Compound; Symmetry; Functional; Result; lab value
zincblende germanium carbide; -; HSE06; "theoretical least direct gap 4.59 eV; density 5.93 g/cm³; energy above competing phases 385 meV/atom"; -
trigonal K3Nb3O6(BO3)2; P31m; HSE06; "theoretical least direct gap 3.97 eV; theoretical band gap with spin-orbit coupling 3.92 eV"; -
Ca12Se3F20; C2/m; HSE06; theoretical least direct gap 1.58 eV; -
orthorhombic TiPo2O6; Aea2; HSE06; "theoretical least direct gap 3.97 eV; theoretical band gap with spin-orbit coupling 3.03 eV; density 7.83 g/cm³; energy above competing phases 45 meV/atom"; -
cubic PtSe2 (platinum(IV) selenide); Fd-3m; HSE06; "theoretical least direct gap 1.60 eV; density 8.21 g/cm³; energy above competing phases -129 meV/atom"; PtSe2 (P-3m1): density = 9.53 g/cm³
Si11As7; P2/m; HSE06; theoretical least direct gap 1.50 eV; -
monoclinic KBaPb2Hf2TiTaS12; Pm; HSE06; theoretical least direct gap 1.19 eV; -
rhombohedral Fe6WO12; R-3; r²SCAN; theoretical least direct gap 1.37 eV; -
orthorhombic ordered Mg0.5Zn0.5S; Pna2_1; HSE06; "theoretical least direct gap 3.96 eV; density 2.99 g/cm³; energy above competing phases 14 meV/atom"; -
Mn3GeO8; C2/m; HSE06; "theoretical least direct gap 2.38 eV; theoretical band gap with spin-orbit coupling 2.38 eV; density 5.52 g/cm³; energy above competing phases 4 meV/atom"; -
triclinic Ti5V2O13; P-1; r²SCAN+U; theoretical least direct gap 1.09 eV; -
rhombohedral MgBe4Se4S; R3m; HSE06; theoretical least direct gap 4.57 eV; -
trigonal SnTa2O6; P-31m; HSE06; theoretical least direct gap 3.26 eV; -
Ga3P4H3; Cmc21; HSEsol; "theoretical least direct gap 2.39 eV; theoretical band gap with spin-orbit coupling 2.38 eV; density 3.35 g/cm³; energy above competing phases 63 meV/atom"; -
LiLuMo2O8; I-4; r²SCAN; theoretical least direct gap 3.37 eV; LiLuMo2O8 (scheelite-type, I41/a): band gap = 3.58 eV
IrSiTe; P21/c; HSEsol; "theoretical least direct gap 1.86 eV; theoretical band gap with spin-orbit coupling 1.62 eV; density 10.29 g/cm³; energy above competing phases -61 meV/atom"; -